DFT results

## one W atom on a perfect GaSe monolayer without a substrate
rev-vdW-DF2 on r2SCAN+rVV10 geometries results
remark: not checked against measurements; the top is a crossing of two electronic states
barrier to pass through the sheet from its deepest site: 3.62 eV

## Au substituting for Si at the Σ5 (210)[001] symmetric tilt grain boundary in diamond-cubic Si, charge 0, one solute atom per 0.99 nm²
DFT-PBEsol results
remark: not checked against measurements
segregation energy from a substitutional site in bulk Si (negative if bound) (most stable site): -0.68 eV

## substitutional Mo at the Ru site of the Σ5 (310)[001] symmetric tilt grain boundary in CsCl-type RuAl, substituting on the most compressed Ru site, one solute atom per 0.84 nm²
DFT (r2SCAN) results
remark: not checked against measurements
segregation energy from a substitutional site in bulk RuAl (negative if bound): 0.59 eV

## free-standing (101) slab of polar orthorhombic (Pca21) HfO2 with 8 cation layers, polar axis c, with 1 × (O replaced by NH) on each face per 36 Å² cell
r2SCAN+rVV10 results
remark: not checked against measurements; it may have no barrier to the lower form; sensitive to the arrangement of H; only metastable; the k-mesh can miss a band edge
electron affinity (from the bulk band edge, polarization's positive face): 0.43 eV
electron affinity (from the bulk band edge, polarization's negative face): 2.29 eV

## amorphous WO3 with 4.1 OH per nm² (a model of tungsten's native oxide), reaction [C2H3O2]* + Ru(EtCp)2 → EtCp* + [C2H3O2]Ru(EtCp) (Ru(EtCp)2 = bis(ethylcyclopentadienyl)ruthenium) at a full inhibitor layer of acetic acid (bound by AcOH + OH* → C2H3O2* + H2O; 3.4 per nm²), less one molecule per cell,, 1.46 nm² cell
optB88-vdW//r2SCAN+rVV10 results
remark: not checked against measurements; a higher saddle may lie on the way; an inhibitor lifts off the surface, over an unknown barrier; from a constrained structure, not a true saddle; may be too low, as electrons probably enter the slab's coarsely sampled conduction band; one patch of a glass that a learned potential made
transition-state energy (relative to the separated reactants): 1.08 eV

## Ru (0001), bare, reaction Ru(tmm)(CO)3 → C7H5O3Ru* + H* (by C-H scission; Ru(tmm)(CO)3 = tricarbonyl(trimethylenemethane)ruthenium) at a full inhibitor layer of 1,2,4-triazole (bound by triazole → C2H3N3*; 3.8 per nm²), 1.57 nm² cell
r2SCAN+rVV10 results
reacting C-H distance at the transition state: 1.50 Å
reacting H-Ru distance at the transition state: 1.93 Å
reacting C-Ru distance at the transition state: 2.12 Å

## 4H-SiC (P63mc) with Ga on 2.08% of the Si sites (1.0×10²¹ cm⁻³), periodic array of neutral dopants, site beside 4 C (hexagonal), at the undoped r2SCAN lattice, site symmetry 3m, no spin-orbit coupling
HSE06 on r2SCAN geometries results
remark: not checked against measurements; another form is close in energy, and other methods may prefer it
shift on doping of the lowest level into which the conduction band edge splits: 0.060 eV
spectral weight of the lowest level into which the conduction band edge splits: 88 %
shift on doping of the second-lowest level into which the conduction band edge splits: 0.238 eV
spectral weight of the second-lowest level into which the conduction band edge splits: 11 %

## methylated amorphous SiO2 (a model of SiOCH), with 2.8 Si-CH3 and 1.4 OH per nm², reaction O-H* + AlMe2(OiPr) → O-AlMe2* + iPrOH (AlMe2(OiPr) = isopropoxodimethylaluminium), 1.45 nm² cell, gas at 10 Pa
transition-state theory on r2SCAN+rVV10 results
remark: this method missed its lab check on sticking probabilities; an upper limit; no saddle was found; one patch of a glass that a learned potential made; the slab may have a lower form
log10 of the net rate per site in s⁻¹, ignoring competing reactions (150 °C): 4.4
log10 of the net rate per site in s⁻¹, ignoring competing reactions (250 °C): 4.3
log10 of the net rate per site in s⁻¹, ignoring competing reactions (350 °C): 4.3
log10 of the net rate per site in s⁻¹, ignoring competing reactions (450 °C): 4.3

## NEt3 adsorbed on bare TiN(100), coverage 0.86 per nm², intact
vdW-DF2 results
remark: the same calculation in r2SCAN+rVV10 missed its lab check
adsorption energy (negative if bound): -0.75 eV

## an isolated pair of neutral Ga and Re atoms, lowest electronic state found, head-on collision, by centre-of-mass energy
scalar-relativistic r2SCAN results
remark: not checked against measurements; lacks spin-orbit coupling, which matters here
distance of closest approach (at 1 eV): 1.877 Å
distance of closest approach (at 3 eV): 1.782 Å
distance of closest approach (at 10 eV): 1.604 Å
distance of closest approach (at 30 eV): 1.387 Å
distance of closest approach (at 100 eV): 1.117 Å

## the reaction CH3CHC* → CH2CHC* + H* on Mo(321)
harmonic transition-state theory on rev-vdW-DF2 results
remark: this method missed its lab check on barriers
log10 of the forward rate constant in s⁻¹ (200 °C): 11.9
log10 of the forward rate constant in s⁻¹ (300 °C): 12.1
log10 of the forward rate constant in s⁻¹ (400 °C): 12.2
log10 of the backward rate constant in s⁻¹ (300 °C, per site at unit coverages): 4.1

## amorphous InGaZnO4, Ga atom (neighbours O at 1.83, 1.85, 1.86 and 1.92 Å; nearest metal Zn at 2.89 Å; 6.32 Å from the defect) at an O vacancy holding one H (charge 0; as H on metal; the missing O was bonded to 3 In and 1 Zn; nearest metals In at 2.1 Å, Zn at 2.3 Å, In at 2.5 Å, In at 2.8 Å and Ga at 3.0 Å)
LAK on r2SCAN geometries results
remark: not checked against measurements; a learned potential made the glass; the isotropic part lacks core polarization; this form is never the stable one in HSE06
isotropic ⁶⁹Ga hyperfine coupling: -68.8 MHz
principal ⁶⁹Ga hyperfine value (smallest in size): -58.1 MHz
principal ⁶⁹Ga hyperfine value (middle in size): -74.0 MHz
principal ⁶⁹Ga hyperfine value (largest in size): -74.1 MHz